{"compound": "clean platinum (111) surface", "system": "ordered monolayer of the alcohol C18H38O (R-OH → RO* + ½ H2, R = octadecyl), surface density 4.28 molecules per nm², 2 in each cell", "method": "rev-vdW-DF2", "remark": "this kind of calculation missed its lab check", "ML thickness (top atom of uncoated substrate to top atom of film, leaving out H) [Å]": 19.1}
{"compound": "bare NiAl(110)", "system": "ordered monolayer of the alcohol C8H18O (R-OH → RO* + ½ H2, R = octyl), 4.33 molecules per nm², 1 per cell", "method": "rev-vdW-DF2", "remark": "this kind of calculation missed its lab check", "ML thickness (top atom of uncoated substrate to top atom of film, leaving out H) [Å]": 9.2}
{"compound": "clean copper (100) surface", "system": "ordered monolayer of the sulfonic acid C4H10O3S (R-SO3H → RSO3* + ½ H2, R = butyl), surface density 5.26 molecules per nm², 2 in each cell", "method": "rev-vdW-DF2", "remark": "this kind of calculation missed its lab check", "ML thickness (top atom of uncoated substrate to top atom of film, leaving out H) [Å]": 7.4}
{"compound": "clean tantalum (110) surface", "system": "ordered monolayer of the sulfonic acid C8H18O3S (R-SO3H → RSO3* + ½ H2, R = octyl), surface density 5.21 molecules per nm², 2 in each cell", "method": "rev-vdW-DF2", "remark": "this kind of calculation missed its lab check", "ML thickness (top atom of uncoated substrate to top atom of film, leaving out H) [Å]": 12.4}
{"compound": "clean aluminum (111) surface", "system": "ordered monolayer of the amine C6H7N (R-NH2 → RNH2*, R = phenyl), surface density 4.15 molecules per nm², 2 in each cell", "method": "rev-vdW-DF2", "remark": "this kind of calculation missed its lab check; not every molecule is bonded to the surface", "ML thickness (top atom of uncoated substrate to top atom of film, leaving out H) [Å]": 5.9}
{"compound": "clean h-La2O3(0001) surface", "system": "ordered monolayer of the alcohol C10H5F17O (R-OH → RO* + H*, R = 1H,1H,2H,2H-perfluorodecyl, H* on a surface anion), surface density 3.74 molecules per nm², 2 in each cell", "method": "rev-vdW-DF2", "remark": "this kind of calculation missed its lab check; includes a rearrangement of the surface", "ML thickness (top atom of uncoated substrate to top atom of film, leaving out H) [Å]": 13.4}
{"compound": "bare wurtzite ZnO(10-10)", "system": "ordered monolayer of the amine C12H27N (R-NH2 → RNH2*, R = dodecyl), 3.98 molecules per nm², 2 per cell", "method": "rev-vdW-DF2", "remark": "this kind of calculation missed its lab check", "ML thickness (top atom of uncoated substrate to top atom of film, leaving out H) [Å]": 12.1}
{"compound": "bare SnO2(110) in the rutile structure", "system": "ordered monolayer of the phosphonic acid C11H26NO3P (R-PO(OH)2 → RPO3H* + H*, R = 11-aminoundecyl, H* on a surface anion), surface density 2.33 molecules per nm², 1 in each cell", "method": "rev-vdW-DF2", "remark": "this kind of calculation missed its lab check; sensitive to the slab's thickness; protons moved, so the layer isn't quite the equation's product", "ML thickness (top atom of uncoated substrate to top atom of film, leaving out H) [Å]": 8.2}
{"compound": "4H-polytype SiC(0001) with every topmost Si atom bearing one OH", "system": "ordered monolayer of the silanetriol C11H26O4Si (O-H* + R-Si(OH)3 → O-Si(OH)2R* + H2O, R = 11-hydroxyundecyl), surface density 4.07 molecules per nm², 1 in each cell", "method": "rev-vdW-DF2", "remark": "this kind of calculation missed its lab check; on the hexagonally stacked one of this polytype's two terraces; the silanes aren't cross-linked", "ML thickness (top atom of uncoated substrate to top atom of film, leaving out H) [Å]": 13.0}
{"compound": "clean silver (111) surface", "system": "ordered monolayer of the phosphonic acid C6H6F9O3P (R-PO(OH)2 → RPO3H* + ½ H2, R = 1H,1H,2H,2H-perfluorohexyl), surface density 2.32 molecules per nm², 1 in each cell", "method": "rev-vdW-DF2", "remark": "this kind of calculation missed its lab check", "ML thickness (top atom of uncoated substrate to top atom of film, leaving out H) [Å]": 7.9}
{"compound": "uncoated ZrN(100) substrate", "system": "ordered monolayer of the thiol C10H5F17S (R-SH → RS* + ½ H2, R = 1H,1H,2H,2H-perfluorodecyl), surface density 3.18 molecules per nm², 2 in each cell", "method": "rev-vdW-DF2", "remark": "this kind of calculation missed its lab check", "ML thickness (top atom of uncoated substrate to top atom of film, leaving out H) [Å]": 13.4}
{"compound": "bare α-Al2O3(0001)", "system": "ordered monolayer of the carboxylic acid C12H25NO2 (R-COOH → RCOO* + H*, R = 11-aminoundecyl, H* on a surface anion), 2.56 molecules per nm², 1 per cell", "method": "rev-vdW-DF2", "remark": "this kind of calculation missed its lab check", "ML thickness (top atom of uncoated substrate to top atom of film, leaving out H) [Å]": 10.3}